Simulation summary

Crystal & Symmetry & System & Functional & Remark & Ionisation energy [eV] \\
\hline
magnesium chromate (MgCrO$_4$) & No. 141 & (110) surface, thickness t = 7.0 Å & AM05 & doubtful & 7.33 \\